Relaxed structures from a DFT study of interstitial H near the interface of HfO2 on GaN(0001)

They can include metastable forms and reference structures, such as a clean host or a free molecule. Learned potentials proposed many of the starting structures, and made any amorphous part.

A periodic cell (Ga75H5Hf36N75O73, charge +1), relaxed in r2SCAN:
264
Lattice="11.4785 0 0 -0.4415 11.47 0 0.3635 -0.1144 23.3649" pbc="T T T"
N 8.992 2.598 0
N 1.886 7.01 0.042
N 10.262 7.857 0.028
N 1.004 10.234 0.107
N 6.756 0.344 0.242
N 0.547 1.556 0.241
N 2.676 3.915 0.196
N 11.099 4.706 0.219
N 8.066 5.609 0.241
N 7.04 8.636 0.194
N 5.018 6.415 0.254
N 4.208 9.336 0.271
N 9.367 10.91 0.325
N 3.7 0.939 0.409
Ga 0.59 8.388 0.646
Ga 4.483 4.579 0.712
Ga 8.852 9.066 0.719
Ga 8.547 0.821 0.828
Ga 7.601 3.77 0.763
Ga 1.393 5.276 0.797
Ga 9.887 6.115 0.816
Ga 2.808 10.555 0.793
Ga 2.256 2.152 0.929
Ga 10.775 2.871 0.918
Ga 3.585 7.568 0.898
Ga 5.882 10.015 0.939
Ga 5.398 1.578 0.99
Ga 6.719 6.877 0.976
Ga -0.313 11.333 1.044
N 7.618 3.789 2.726
N 4.517 4.541 2.709
N 0.554 8.362 2.673
N 8.926 9.119 2.717
N 8.521 0.752 2.774
N 10.71 2.988 2.827
N 1.427 5.3 2.754
N 9.83 6.081 2.758
N 3.614 7.597 2.826
N 2.764 10.639 2.778
N 5.414 1.52 2.873
N 2.302 2.228 2.852
N 6.742 6.841 2.874
N 5.872 9.939 2.861
N -0.335 11.388 2.92
Ga 3.63 0.946 3.449
Ga 8.933 2.522 3.446
Ga 5.849 3.324 3.429
Ga 2.76 4.036 3.404
Ga 11.149 4.801 3.412
Ga 8.078 5.564 3.434
Ga 4.946 6.316 3.417
Ga 1.839 7.088 3.408
Ga 10.272 7.878 3.377
Ga 4.09 9.387 3.432
Ga 1.021 10.097 3.44
Ga 9.349 10.885 3.439
Ga 6.762 0.245 3.462
Ga 0.548 1.722 3.499
Ga 7.192 8.639 3.454
N 10.258 7.868 5.341
N 6.746 0.223 5.389
N 3.639 0.972 5.381
N 0.54 1.747 5.42
N 8.938 2.516 5.387
N 5.852 3.296 5.365
N 2.755 4.046 5.361
N 11.14 4.807 5.364
N 8.062 5.568 5.376
N 4.955 6.332 5.364
N 1.852 7.094 5.362
N 7.179 8.628 5.392
N 4.084 9.385 5.379
N 0.992 10.136 5.386
N 9.363 10.908 5.376
Ga 8.505 0.722 6.028
Ga 5.413 1.497 5.985
Ga 2.32 2.257 6.005
Ga 10.703 3.036 6.038
Ga 7.614 3.793 6.02
Ga 4.518 4.559 6.006
Ga 1.424 5.314 6.011
Ga 9.825 6.09 6.011
Ga 6.72 6.844 6.011
Ga 3.624 7.601 5.999
Ga 0.532 8.358 6.023
Ga 8.939 9.129 6.032
Ga 5.85 9.9 6.014
Ga 2.759 10.656 6.012
Ga -0.345 11.419 6.006
N 11.569 -0.02 7.948
N 5.422 1.482 7.915
N 2.322 2.26 7.945
N 4.527 4.554 7.945
N 2.751 10.672 7.95
N 8.507 0.715 7.964
N 10.711 3.047 7.995
N 7.614 3.789 7.958
N 1.419 5.319 7.971
N 9.811 6.093 7.965
N 6.71 6.851 7.964
N 3.616 7.6 7.952
N 0.519 8.368 7.972
N 8.931 9.143 7.975
N 5.839 9.896 7.955
Ga 0.969 10.173 8.55
Ga 6.732 0.208 8.579
Ga 3.664 0.994 8.557
Ga 0.564 1.75 8.597
Ga 8.934 2.5 8.573
Ga 5.839 3.255 8.557
Ga 2.765 4.042 8.564
Ga 11.13 4.846 8.638
Ga 8.042 5.583 8.591
Ga 4.942 6.337 8.607
Ga 1.855 7.107 8.603
Ga 10.226 7.869 8.647
Ga 7.167 8.637 8.62
Ga 4.07 9.386 8.572
Ga 9.386 10.916 8.634
N 6.749 0.19 10.515
N 3.696 1.006 10.489
N 8.936 2.49 10.516
N 5.841 3.221 10.485
N 2.794 4.038 10.5
N 8.016 5.577 10.533
N 4.038 9.391 10.514
N 0.955 10.197 10.473
N 0.588 1.778 10.567
N 11.132 4.873 10.636
N 4.909 6.338 10.573
N 1.824 7.113 10.577
N 10.204 7.88 10.598
N 7.152 8.646 10.565
N 9.405 10.927 10.584
Ga 7.589 3.769 11.042
Ga 2.729 10.7 11.042
Ga 2.396 2.264 11.128
Ga 10.691 3.052 11.07
Ga 4.563 4.508 11.148
Ga 1.488 5.283 11.136
Ga 6.702 6.87 11.146
Ga 0.489 8.445 11.086
Ga 11.599 -0.014 11.215
Ga 8.498 0.696 11.151
Ga 5.461 1.452 11.201
Ga 3.584 7.64 11.191
Ga 5.795 9.905 11.163
Ga 9.729 6.125 11.315
Ga 8.901 9.162 11.338
O 2.449 11.051 12.807
O 10.6 2.951 12.924
O 7.518 3.666 12.88
O 0.618 8.649 12.949
H 8.839 9.271 12.888
O 8.377 0.714 13.028
O 5.519 1.064 13.038
O 2.52 2.393 13.017
O 4.826 4.188 12.975
O 2.043 5.299 12.96
O 6.443 6.843 12.992
O 5.603 9.864 12.996
O 0.311 0.132 13.078
O 9.285 6.294 13.086
O 3.391 7.843 13.077
Hf 0.638 2.004 13.942
Hf 1.49 7.073 13.915
Hf 8.849 2.574 14.039
Hf 3.852 0.805 14.115
Hf 6.533 5.059 14.1
Hf 5.142 7.988 14.148
Hf 3.336 4.411 14.336
Hf 1.12 10.256 14.254
Hf 6.633 11.248 14.313
O 4.72 5.984 14.629
O 11.411 6.062 14.736
O 8.646 4.309 15.04
Hf 9.38 6.239 15.041
O 6.631 9.222 14.983
O 1.881 0.878 15.123
O 2.995 10.443 15.074
O 7.466 1.718 15.239
O 10.422 1.713 15.182
O 1.345 3.478 15.216
O 3.988 2.564 15.331
O 1.291 8.435 15.412
O 2.386 5.983 15.46
O 5.425 0.333 15.58
O 7.331 6.483 15.583
O 11.183 10.333 15.729
O 6.047 4.131 15.871
O 8.319 10.904 15.941
O 4.265 8.335 16.028
O 9.57 8.111 16.206
Hf 5.915 2.208 16.493
Hf 0.654 5.045 16.454
Hf 10.506 0.279 16.587
H 8.301 3.708 16.599
Hf 7.677 9.058 16.616
Hf 3.98 10.287 16.825
Hf 2.453 2.156 16.851
O 10.104 5.477 16.861
Hf 11.364 8.649 16.978
Hf 3 7.159 17.07
O 2.463 4.24 17.276
O 0.574 1.508 17.355
Hf 6.58 5.617 17.386
O 4.565 5.839 17.39
O 5.97 10.093 17.354
O 7.83 3.491 17.46
O 0.893 6.853 17.457
O 3.4 0.467 17.554
O 2.357 9.114 17.721
O 4.443 2.666 17.925
O 6.849 7.606 17.9
O 10.713 10.191 18.204
O 6.691 1.187 18.255
O 11.592 4.147 18.278
O 9.773 1.111 18.407
O 8.117 9.759 18.668
Hf 3.783 4.43 18.754
Hf 10.108 5.462 18.88
O 8.159 5.73 18.903
Hf 8.239 2.255 19.027
O 2.212 2.297 19.12
O 3.197 7.064 19.129
O 4.246 10.401 19.087
Hf 11.619 2.337 19.158
O 5.824 4.766 19.168
O 10.096 7.497 19.162
Hf 6.278 10.707 19.231
Hf 3.823 1.032 19.584
Hf 7.879 7.72 19.642
Hf 2.776 9.111 19.689
O 9.799 3.412 19.868
Hf 9.669 10.648 19.856
O 2.236 4.885 20.157
O 2.006 10.894 20.176
O 8.247 0.424 20.452
O 4.42 3.048 20.453
O 6.379 9.059 20.481
O 11.247 0.81 20.56
O 7.359 3.029 20.75
O 1.232 7.937 20.694
O 5.574 0.543 20.778
O 8.988 8.895 20.953
Hf 6.021 4.608 21.082
O 10.403 5.757 21.073
O 6.86 6.528 21.126
O 11.128 9.933 21.144
O 0.629 3.177 21.182
Hf 2.705 6.585 21.183
Hf 10.755 7.9 21.198
O 3.913 8.206 21.214
O 2.821 1.389 21.476
Hf 2.709 3.403 21.494
O 4.21 5.249 21.56
Hf 1.281 0.042 21.718
Hf 6.994 1.32 21.803
Hf 10.452 3.894 21.836
Hf 5.755 8.07 22.104
H 8.325 5.726 22.615
H 9.811 10.792 22.675
H 4.033 0.9 22.756
N 6.214 3.141 23.346

A periodic cell (Ga75H5Hf36N75O73, charge +1), relaxed in r2SCAN:
264
Lattice="11.4785 0 0 -0.4415 11.47 0 0.3635 -0.1144 23.3649" pbc="T T T"
N 8.991 2.577 0.03
N 5.842 3.243 0.002
N 1.871 6.994 0.047
N 10.251 7.838 0.043
N 0.996 10.218 0.107
N 6.742 0.332 0.247
N 0.536 1.541 0.244
N 2.665 3.891 0.206
N 7.027 8.626 0.203
N 11.1 4.673 0.257
N 8.059 5.59 0.258
N 5.003 6.405 0.259
N 4.193 9.324 0.268
N 9.356 10.895 0.327
N 3.692 0.926 0.412
Ga 4.471 4.563 0.714
Ga 0.578 8.375 0.656
Ga 8.839 9.053 0.724
Ga 8.533 0.803 0.834
Ga 7.589 3.754 0.775
Ga 1.391 5.255 0.809
Ga 9.881 6.091 0.823
Ga 2.799 10.545 0.795
Ga 2.247 2.135 0.934
Ga 3.573 7.556 0.903
Ga 5.868 10.006 0.941
Ga 5.39 1.57 0.993
Ga 10.777 2.844 0.964
Ga 6.711 6.861 0.977
Ga -0.325 11.317 1.042
N 7.613 3.782 2.736
N 4.51 4.537 2.713
N 0.548 8.356 2.676
N 8.918 9.114 2.72
N 8.513 0.745 2.779
N 1.424 5.293 2.763
N 9.824 6.074 2.765
N 3.607 7.593 2.828
N 2.757 10.635 2.778
N 5.407 1.514 2.877
N 2.295 2.22 2.857
N 10.705 2.977 2.857
N 6.734 6.836 2.876
N 5.863 9.935 2.862
N -0.343 11.38 2.918
Ga 5.842 3.318 3.431
Ga 2.757 4.028 3.407
Ga 11.144 4.796 3.419
Ga 8.071 5.559 3.436
Ga 4.939 6.31 3.418
Ga 1.834 7.084 3.409
Ga 10.264 7.873 3.376
Ga 4.083 9.384 3.433
Ga 1.015 10.094 3.438
Ga 9.342 10.881 3.44
Ga 6.754 0.24 3.466
Ga 3.627 0.941 3.451
Ga 0.546 1.709 3.51
Ga 8.921 2.513 3.455
Ga 7.182 8.635 3.451
N 10.253 7.873 5.338
N 6.743 0.227 5.392
N 3.64 0.975 5.382
N 0.538 1.747 5.426
N 8.931 2.517 5.391
N 5.848 3.298 5.366
N 2.754 4.047 5.361
N 11.135 4.808 5.368
N 8.056 5.571 5.376
N 4.951 6.335 5.365
N 1.849 7.098 5.359
N 7.173 8.633 5.388
N 4.082 9.39 5.378
N 0.991 10.142 5.383
N 9.359 10.914 5.376
Ga 8.501 0.726 6.034
Ga 5.412 1.502 5.99
Ga 2.319 2.259 6.001
Ga 10.697 3.035 6.036
Ga 7.61 3.796 6.019
Ga 4.518 4.561 6.006
Ga 1.422 5.317 6.002
Ga 9.819 6.095 6.005
Ga 6.717 6.851 6.006
Ga 3.621 7.607 5.994
Ga 0.53 8.365 6.012
Ga 8.932 9.136 6.025
Ga 5.846 9.907 6.013
Ga 2.758 10.662 6.011
Ga 11.13 11.42 6.007
N 11.569 -0.013 7.946
N 5.426 1.498 7.921
N 2.322 2.269 7.936
N 4.531 4.563 7.946
N 3.616 7.617 7.946
N 2.755 10.688 7.947
N 8.505 0.729 7.969
N 10.704 3.049 7.991
N 7.615 3.799 7.953
N 1.418 5.331 7.957
N 9.805 6.106 7.958
N 6.708 6.868 7.959
N 0.522 8.384 7.956
N 8.927 9.161 7.965
N 5.84 9.913 7.953
Ga 2.762 4.052 8.544
Ga 0.976 10.187 8.543
Ga 6.734 0.222 8.59
Ga 3.667 1.011 8.555
Ga 0.566 1.759 8.587
Ga 8.927 2.513 8.585
Ga 5.851 3.268 8.567
Ga 11.128 4.849 8.611
Ga 8.032 5.592 8.58
Ga 4.941 6.353 8.594
Ga 1.853 7.121 8.584
Ga 10.229 7.891 8.616
Ga 7.166 8.656 8.615
Ga 4.074 9.403 8.57
Ga 9.384 10.931 8.635
N 6.753 0.213 10.526
N 3.703 1.039 10.485
N 0.596 1.791 10.55
N 8.926 2.512 10.531
N 5.862 3.251 10.499
N 2.783 4.059 10.474
N 8.003 5.595 10.521
N 4.05 9.418 10.512
N 0.972 10.217 10.466
N 11.127 4.876 10.601
N 4.907 6.362 10.559
N 1.821 7.133 10.553
N 10.213 7.914 10.557
N 7.156 8.677 10.56
N 9.408 10.949 10.583
Ga 2.743 10.731 11.037
Ga 2.395 2.289 11.123
Ga 10.694 3.055 11.058
Ga 7.601 3.796 11.102
Ga 4.549 4.529 11.099
Ga 1.474 5.304 11.095
Ga 6.702 6.904 11.127
Ga 0.493 8.468 11.066
Ga 11.607 0.002 11.197
Ga 8.502 0.714 11.179
Ga 5.466 1.481 11.21
Ga 9.742 6.149 11.21
Ga 3.58 7.665 11.166
Ga 5.802 9.935 11.181
Ga 8.91 9.18 11.328
O 2.499 11.102 12.802
O 10.619 2.9 12.896
O 4.759 4.194 12.926
O 1.971 5.318 12.923
O 0.611 8.668 12.93
H 8.859 9.28 12.879
O 8.399 0.715 13.049
O 5.537 1.141 13.043
O 2.511 2.461 13.012
O 7.563 3.773 12.97
O 9.316 6.366 12.966
O 6.415 6.937 12.973
O 3.362 7.903 13.043
O 5.605 9.912 13.022
O 0.354 0.125 13.054
Hf 0.641 1.984 13.938
Hf 1.5 7.1 13.883
Hf 6.349 5.127 14.025
Hf 3.913 0.835 14.143
Hf 8.904 2.626 14.113
Hf 5.116 8.081 14.122
Hf 1.178 10.283 14.215
Hf 3.234 4.372 14.277
Hf 6.719 11.26 14.374
O 4.62 6.035 14.548
O 11.408 6.159 14.781
Hf 9.375 6.229 14.866
O 6.682 9.181 14.987
O 1.931 0.889 15.107
O 9.269 4.286 15.065
O 3.057 10.449 15.056
O 10.464 1.633 15.159
O 1.323 3.489 15.212
O 7.53 1.718 15.283
O 3.972 2.605 15.327
O 2.347 5.938 15.435
O 1.381 8.468 15.363
O 7.387 6.333 15.508
O 5.473 0.344 15.611
O 6.107 4.114 15.743
O 11.257 10.367 15.716
O 8.332 10.888 15.932
O 4.279 8.336 16.03
O 9.657 8.143 16.267
Hf 0.593 5.066 16.443
Hf 5.984 2.255 16.539
Hf 10.518 0.267 16.604
Hf 7.719 9.033 16.639
Hf 2.461 2.176 16.849
Hf 4.008 10.296 16.824
O 9.992 5.805 17.034
Hf 3.048 7.092 17.018
Hf 0.055 8.738 16.953
H 9.847 6.789 17.068
O 2.342 4.271 17.336
O 4.588 5.739 17.264
O 0.595 1.467 17.354
Hf 6.64 5.455 17.362
O 0.916 6.858 17.414
O 5.983 10.004 17.362
O 3.418 0.478 17.554
O 7.455 3.457 17.657
O 2.318 9.093 17.699
O 7.01 7.479 17.849
O 4.43 2.725 17.893
O 11.342 4.054 18.123
O 10.734 10.175 18.217
O 6.664 1.078 18.282
O 9.759 1.113 18.392
O 8.122 9.73 18.674
Hf 3.749 4.472 18.751
Hf 8.164 2.253 19.009
O 2.192 2.277 19.115
Hf 11.592 2.291 19.147
Hf 10.052 5.345 19.086
O 8.136 5.593 19.052
O 3.224 6.989 19.082
O 4.238 10.352 19.063
O 5.708 4.969 19.234
Hf 6.274 10.656 19.236
O 10.02 7.399 19.29
Hf 3.815 1.018 19.579
Hf 7.868 7.657 19.676
Hf 2.769 9.064 19.664
Hf 9.652 10.621 19.865
O 9.774 3.337 19.957
O 2.185 4.88 20.174
O 2.023 10.852 20.183
O 4.405 3.045 20.42
O 8.233 0.362 20.485
O 11.25 0.774 20.545
O 6.363 8.989 20.465
O 7.274 3.001 20.733
O 1.221 7.898 20.662
O 5.543 0.493 20.788
O 8.972 8.895 20.975
Hf 5.995 4.614 21.092
O 0.637 3.129 21.171
O 10.428 5.685 21.155
O 6.876 6.513 21.202
Hf 2.687 6.563 21.208
Hf 10.741 7.893 21.222
O 3.902 8.166 21.195
O 11.131 9.906 21.15
O 2.821 1.369 21.471
Hf 2.71 3.389 21.491
O 4.161 5.199 21.608
Hf 1.289 0.016 21.713
Hf 6.973 1.279 21.789
Hf 10.473 3.803 21.898
Hf 5.745 8.053 22.12
H 8.322 5.697 22.629
H 9.793 10.781 22.677
H 4.026 0.888 22.759

A periodic cell (Ga75H5Hf36N75O73, charge +1), relaxed in HSE06:
264
Lattice="11.4785 0 0 -0.4415 11.47 0 0.3635 -0.1144 23.3649" pbc="T T T"
N 8.986 2.595 0.011
N 5.845 3.26 0
N 10.258 7.854 0.038
N 1.88 7.003 0.054
N 0.998 10.23 0.12
N 2.662 3.9 0.218
N 11.092 4.697 0.23
N 7.035 8.636 0.213
N 6.748 0.348 0.254
N 0.538 1.549 0.25
N 8.061 5.606 0.258
N 5.015 6.417 0.268
N 4.203 9.334 0.28
N 9.362 10.907 0.338
N 3.692 0.937 0.418
Ga 4.469 4.578 0.72
Ga 0.586 8.383 0.654
Ga 8.85 9.063 0.729
Ga 8.541 0.818 0.838
Ga 7.596 3.768 0.774
Ga 1.387 5.268 0.808
Ga 9.883 6.109 0.821
Ga 2.804 10.554 0.801
Ga 2.247 2.144 0.942
Ga 10.769 2.867 0.929
Ga 3.58 7.567 0.905
Ga 5.875 10.016 0.948
Ga 5.391 1.581 0.991
Ga 6.717 6.873 0.989
Ga -0.32 11.328 1.052
N 7.615 3.788 2.737
N 4.511 4.542 2.718
N 0.55 8.36 2.68
N 8.923 9.118 2.726
N 8.517 0.752 2.783
N 10.705 2.985 2.836
N 1.421 5.298 2.764
N 9.826 6.079 2.764
N 3.61 7.595 2.832
N 2.76 10.638 2.784
N 5.408 1.52 2.877
N 2.296 2.224 2.864
N 6.737 6.84 2.885
N 5.868 9.94 2.869
N -0.34 11.386 2.927
Ga 5.844 3.324 3.431
Ga 2.755 4.033 3.407
Ga 11.143 4.798 3.416
Ga 8.075 5.563 3.439
Ga 4.941 6.315 3.421
Ga 1.835 7.087 3.41
Ga 10.269 7.875 3.379
Ga 4.086 9.386 3.433
Ga 1.017 10.096 3.441
Ga 9.345 10.884 3.443
Ga 6.756 0.247 3.465
Ga 3.628 0.945 3.452
Ga 0.542 1.719 3.504
Ga 8.928 2.521 3.452
Ga 7.187 8.639 3.456
N 10.256 7.868 5.343
N 6.743 0.225 5.393
N 3.639 0.972 5.384
N 0.536 1.748 5.425
N 8.934 2.517 5.393
N 5.85 3.297 5.368
N 2.753 4.047 5.364
N 11.135 4.806 5.369
N 8.059 5.568 5.38
N 4.953 6.332 5.369
N 1.849 7.095 5.364
N 7.176 8.628 5.394
N 4.082 9.386 5.38
N 0.991 10.136 5.387
N 9.36 10.909 5.38
Ga 8.503 0.724 6.028
Ga 5.41 1.5 5.985
Ga 2.318 2.258 6
Ga 10.699 3.036 6.039
Ga 7.611 3.795 6.021
Ga 4.517 4.559 6.006
Ga 1.421 5.314 6.007
Ga 9.822 6.091 6.01
Ga 6.719 6.845 6.009
Ga 3.621 7.603 5.996
Ga 0.529 8.36 6.02
Ga 8.937 9.129 6.029
Ga 5.846 9.902 6.008
Ga 2.757 10.657 6.009
Ga -0.346 11.419 6.002
N 11.572 -0.02 7.942
N 5.422 1.489 7.916
N 2.322 2.262 7.939
N 4.528 4.555 7.947
N 3.615 7.605 7.949
N 5.838 9.899 7.949
N 2.752 10.676 7.947
N 8.506 0.718 7.966
N 10.707 3.048 7.997
N 7.614 3.793 7.961
N 1.416 5.321 7.966
N 9.808 6.095 7.964
N 6.71 6.854 7.963
N 0.518 8.371 7.968
N 8.931 9.143 7.971
Ga 0.973 10.175 8.543
Ga 6.727 0.209 8.569
Ga 3.664 0.998 8.55
Ga 0.566 1.75 8.583
Ga 8.93 2.504 8.572
Ga 5.843 3.259 8.561
Ga 2.762 4.045 8.552
Ga 11.128 4.848 8.63
Ga 8.04 5.587 8.591
Ga 4.941 6.341 8.596
Ga 1.853 7.11 8.591
Ga 10.227 7.87 8.64
Ga 7.165 8.642 8.609
Ga 4.07 9.391 8.566
Ga 9.39 10.915 8.619
N 6.744 0.19 10.505
N 3.698 1.015 10.482
N 0.595 1.779 10.548
N 8.931 2.493 10.523
N 5.852 3.229 10.494
N 2.789 4.045 10.485
N 8.013 5.585 10.537
N 4.041 9.4 10.509
N 0.963 10.201 10.466
N 11.129 4.875 10.627
N 4.907 6.345 10.561
N 1.822 7.118 10.561
N 10.21 7.879 10.591
N 7.153 8.656 10.553
N 9.414 10.927 10.568
Ga 10.701 3.049 11.045
Ga 2.733 10.711 11.041
Ga 8.496 0.683 11.111
Ga 2.397 2.272 11.117
Ga 7.594 3.781 11.063
Ga 4.554 4.515 11.123
Ga 1.485 5.291 11.119
Ga 6.697 6.886 11.131
Ga 0.493 8.45 11.077
Ga 11.608 -0.009 11.199
Ga 5.46 1.455 11.196
Ga 3.58 7.647 11.168
Ga 5.796 9.91 11.161
Ga 9.73 6.128 11.31
Ga 8.906 9.163 11.317
O 2.474 11.073 12.806
O 10.616 2.915 12.893
O 7.576 3.718 12.923
O 4.804 4.2 12.95
O 2.025 5.316 12.942
O 0.629 8.654 12.937
H 8.848 9.265 12.872
O 8.38 0.666 12.999
O 5.53 1.077 13.03
O 2.518 2.421 13.004
O 6.431 6.895 12.978
O 3.381 7.867 13.049
O 5.615 9.871 13
O 0.335 0.135 13.058
O 9.3 6.283 13.09
Hf 0.654 2.002 13.94
Hf 8.866 2.458 13.948
Hf 1.511 7.09 13.907
Hf 3.883 0.822 14.129
Hf 6.453 5.102 14.055
Hf 5.12 8.029 14.13
Hf 1.141 10.275 14.237
Hf 3.301 4.396 14.316
Hf 6.644 11.222 14.343
O 4.691 6.014 14.581
O 11.428 6.094 14.742
Hf 9.419 6.33 15.036
O 6.64 9.196 14.998
O 1.904 0.885 15.107
O 10.426 1.671 15.138
O 8.91 4.218 15.084
O 3.02 10.459 15.068
O 7.505 1.705 15.213
O 1.34 3.494 15.196
O 3.976 2.578 15.32
O 2.387 5.975 15.45
O 1.305 8.462 15.388
O 5.459 0.335 15.594
O 7.39 6.35 15.552
O 11.215 10.358 15.727
O 6.067 4.122 15.78
O 8.316 10.903 15.931
H 8.77 4.004 16.02
O 4.259 8.336 16.015
O 9.594 8.147 16.165
Hf 6.007 2.243 16.528
Hf 0.65 5.059 16.453
Hf 10.509 0.284 16.595
Hf 7.683 9.072 16.649
Hf 2.47 2.154 16.845
Hf 3.984 10.29 16.829
O 10.094 5.541 16.874
Hf -0.073 8.673 16.951
Hf 3.041 7.127 17.066
O 0.574 1.519 17.332
O 2.441 4.234 17.273
O 4.582 5.78 17.337
Hf 6.619 5.504 17.389
O 0.92 6.865 17.434
O 5.962 10.038 17.373
O 3.4 0.464 17.562
O 7.574 3.476 17.57
O 2.373 9.099 17.72
O 4.471 2.669 17.902
O 6.942 7.533 17.858
O 10.697 10.186 18.186
O 6.717 1.111 18.262
O 11.561 4.138 18.252
O 9.768 1.136 18.39
Hf 3.782 4.408 18.742
O 8.114 9.749 18.674
Hf 10.106 5.452 18.901
Hf 8.197 2.298 18.999
O 8.164 5.674 18.958
O 2.218 2.286 19.104
Hf 11.612 2.329 19.146
O 3.221 7.049 19.125
O 4.244 10.398 19.088
O 5.751 4.891 19.233
O 10.08 7.476 19.19
Hf 6.279 10.691 19.246
Hf 3.819 1.015 19.591
Hf 7.873 7.684 19.651
Hf 2.789 9.088 19.689
O 9.8 3.401 19.88
Hf 9.66 10.642 19.858
O 2.256 4.877 20.159
O 2.026 10.871 20.199
O 4.415 3.045 20.439
O 8.258 0.377 20.486
O 11.265 0.793 20.538
O 6.376 9.014 20.471
O 7.321 3.023 20.746
O 1.243 7.921 20.696
O 5.585 0.531 20.777
O 8.989 8.882 20.947
Hf 5.996 4.607 21.115
O 10.428 5.744 21.082
O 11.123 9.928 21.146
O 0.637 3.17 21.173
O 6.869 6.516 21.172
Hf 2.715 6.572 21.192
Hf 10.756 7.896 21.202
O 3.92 8.182 21.221
O 2.823 1.383 21.476
Hf 2.716 3.398 21.5
O 4.175 5.202 21.638
Hf 1.285 0.032 21.718
Hf 7.014 1.302 21.794
Hf 10.464 3.882 21.834
Hf 5.765 8.062 22.119
H 8.312 5.723 22.634
H 9.806 10.786 22.69
H 4.018 0.901 22.767
